Simulation summary

Compound	Symmetry	System	Method	Remark	Result
CuCo	P-6m2	ε_biax = +2.25% in the (10-10) plane	LDA	-	density of states within about 0.2 eV of the Fermi energy 1.156 states/eV per atom; Fermi velocity averaged over the Fermi surface 2.826 10⁵ m/s; spin polarisation of the electronic states near the Fermi level -65.09 %; largest single-site spin moment (m_max) 1.448 μB; strain energy Es 10.24 meV atom⁻¹; mean in-plane stress σ∥ (positive = tensile) 6.893 GPa
Ni3Cu2Al5	P4/mmm	+1.5% uniaxial strain along [110]	PBEsol	doubtful: the k-mesh, or the interpolation on it, may be too coarse	density of states within about 0.2 eV of the Fermi energy 0.260 states/eV per atom